DFT results

Q: What does transition-state theory on r2SCAN+rVV10 give for the reaction MoO2(acac)2 → C10H13MoO6* + H* (by C-H scission; MoO2(acac)2 = bis(acetylacetonato)dioxomolybdenum) at a full inhibitor layer of acetic acid (bound by AcOH → C2H3O* + O* + ½ H2; 3.9 per nm²), less one molecule per cell, on clean (110) facet of Mo (1.54 nm² cell, gas at 10 Pa) (remark: not checked against measurements; no path to this product was searched; with estimated vibrations)?
A: The log10 of the rate constant of the reverse reaction in s⁻¹ at 250 °C is 5.8.

Q: What does transition-state theory on rev-vdW-DF2//r2SCAN+rVV10 give for the reaction RuO4 → RuO3* + O* at a full inhibitor layer of N,N-dimethylaniline (bound by PhNMe2 → C8H10N* + ½ H2; 2.2 per nm²) on clean (100) surface of TiN (1.78 nm² cell, gas at 10 Pa) (remark: not checked against measurements; an unconfirmed saddle; its electronic state is in doubt; with estimated vibrations)?
A: The log10 of the rate constant of the reverse reaction in s⁻¹ at 250 °C is 9.0 and the log10 of the reactive uptake coefficient at 250 °C is 0.0.

Task: estimate the transition-state theory on r2SCAN+rVV10 result for the reaction O-H* + Hf(OtBu)4 → O-Hf(OtBu)3* + tBuOH (Hf(OtBu)4 = tetrakis(tert-butoxo)hafnium) on amorphous HfO2 surface bearing 6.7 OH groups per nm² (2.39 nm² cell, gas at 10 Pa) (remark: this method missed its lab check on sticking probabilities; includes a surface proton's move; one patch of a glass that a learned potential made).
Answer: log10 of the rate constant of the reverse reaction in s⁻¹ at 250 °C 11.5

Task: estimate the transition-state theory on rev-vdW-DF2//r2SCAN+rVV10 result for the reaction CHO2* + H2O → HCOOH + OH* at a full inhibitor layer of HCOOH (bound by HCOOH → CHO2* + ½ H2; 7.6 per nm²) on clean (0001) facet of Ru (1.57 nm² cell, gas at 10 Pa) (remark: r2SCAN+rVV10 missed its lab check on layers' densities and losses; other bonds change too).
Answer: log10 of the rate constant of the reverse reaction in s⁻¹ at 250 °C 3.2, Arrhenius desorption energy E_des of the gaseous product, T = 250 °C 0.78 eV and log10 of the rate coefficient for desorption of the gaseous product in s⁻¹ at 250 °C 12.1

Q: What does transition-state theory on r2SCAN+rVV10 give for the reaction [C5H7O2]* + HfCp(NMe2)3 → NMe2* + [C5H7O2]Hf(C5H5)(NMe2)2* (HfCp(NMe2)3 = (cyclopentadienyl)tris(dimethylamido)hafnium) at a full inhibitor layer of acetylacetone (enol) (bound by Hacac → C5H7O2* + ½ H2; 2.7 per nm²), less one molecule per cell, on clean (111) facet of Cu (1.48 nm² cell, gas at 10 Pa) (remark: not checked against measurements; a product has no bond to the surface, and might desorb; an unconfirmed saddle; with estimated vibrations)?
A: The log10 of the rate constant of the reverse reaction in s⁻¹ at 250 °C is -1.6.

Task: estimate the transition-state theory on r2SCAN+rVV10 result for the reaction MoCl5 → MoCl4* + Cl* at a full inhibitor layer of bis(dimethylamino)dimethylsilane (bound by SiMe2(NMe2)2 → SiC4H12N* + C2H6N*; 1.3 per nm²) on clean (110) facet of W (1.48 nm² cell, gas at 10 Pa) (remark: not checked against measurements; an unconfirmed saddle; the inhibitors move aside, over an unknown barrier; with estimated vibrations).
Answer: log10 of the rate constant of the reverse reaction in s⁻¹ at 400 °C 11.3 and log10 of the reactive uptake coefficient at 400 °C 0.0

Task: estimate the transition-state theory on optB88-vdW//r2SCAN+rVV10 result for the reaction MoH(C5H5)2* + H2 → MoH2(C5H5)2* + H* (with that H on an atom that held the fragment) on amorphous SiO2 with 4.1 OH per nm², carrying the product of O-H* + MoCp2H2 → O-MoH(C5H5)2* + H2 (1.45 nm² cell, gas at 10 Pa) (remark: not checked against measurements; a product has no bond to the surface, and might desorb; an approximate top, which may be no true saddle; one patch of a glass that a learned potential made; other bonds change too; the precursor's own reaction is doubtful; the slab has a lower form).
Answer: log10 of the rate constant of the reverse reaction in s⁻¹ at 250 °C 3.0

Q: What does transition-state theory on r2SCAN+rVV10 give for the reaction [C2H5O]* + MoCl5 → Cl* + [C2H5O]MoCl4 at a full inhibitor layer of ethanol (bound by EtOH + OH* → C2H5O* + H2O; 5.4 per nm²) on amorphous Al2O3 surface bearing 7.2 OH groups per nm² (1.11 nm² cell, gas at 10 Pa) (remark: not checked against measurements; from a constrained structure, not a true saddle; in the adsorbed product the ligand only bridges to the surface; one patch of a glass that a learned potential made; the slab has a lower form; with estimated vibrations)?
A: The log10 of the rate constant of the reverse reaction in s⁻¹ at 400 °C is 3.8.